Computed values

Q: What does r²SCAN give for the rubidium uranium oxide Rb$_{2}$U$_{2}$O$_{7}$ (space group C2/m)?
A: The magnetic moment per atom is 0.00 μ_B/atom.

Task: estimate the r²SCAN+rVV10 result for rhombohedral Rb-K-Bi compound RbK4Bi2 (space group R-3m, rhombohedral).
Answer: magnetic moment per atom 0.00 μ_B/atom

Task: estimate the r²SCAN result for C11b FeAl$_{2}$.
Answer: magnetic moment per atom 0.00 μ_B/atom

Q: What does r²SCAN+rVV10 give for the hafnium titanium iridium arsenide HfTiIr$_{2}$As$_{2}$ (space group R3m)?
A: The magnetic moment per atom is 0.00 μ_B/atom.

Task: estimate the vdW-DF3-opt2 result for Li3AgH2 (space group P-3m1).
Answer: magnetic moment per atom 0.00 μ_B/atom

Task: estimate the r²SCAN result for PaIrPt$_{2}$ intermetallic (space group P4/mmm).
Answer: magnetic moment per atom 0.00 μ_B/atom

Task: estimate the r²SCAN result for the strontium copper silicide SrCu$_{2}$Si$_{2}$ (space group I4/mmm).
Answer: magnetic moment per atom 0.00 μ_B/atom

Task: estimate the r²SCAN result for Ti$_{2}$Ta$_{2}$CN$_{3}$ (space group R$\bar{3}$m).
Answer: magnetic moment per atom 0.00 μ_B/atom

Task: estimate the r²SCAN result for LaPt$_{5}$ intermetallic (space group P6/mmm).
Answer: magnetic moment per atom 0.00 μ_B/atom

Q: What does r²SCAN give for SrMgGa intermetallic (space group P4/nmm)?
A: The magnetic moment per atom is 0.00 μ_B/atom.

Task: estimate the r²SCAN+rVV10 result for the cesium tin chloride CsSnCl$_{3}$ (space group R$\bar{3}$c).
Answer: magnetic moment per atom 0.00 μ_B/atom

Q: What does r²SCAN give for the lithium rhenium rhodium silicide Li$_{4}$ReRhSi$_{2}$ (space group R3m)?
A: The magnetic moment per atom is 0.00 μ_B/atom.

Q: What does r²SCAN give for RhPS (space group P2$_{1}$3)?
A: The magnetic moment per atom is 0.00 μ_B/atom.

Q: What does r²SCAN give for Li2PdN (space group P6/mmm)?
A: The magnetic moment per atom is 0.00 μ_B/atom.

Task: estimate the r²SCAN result for the potassium cadmium scandium telluride KCdScTe$_{3}$ (space group Cmcm).
Answer: magnetic moment per atom 0.00 μ_B/atom

Task: estimate the r²SCAN result for SmBi(AsO$_{4}$)$_{2}$ (space group I$\bar{4}$) (remark: 4f moments left out).
Answer: magnetic moment per atom 0.00 μ_B/atom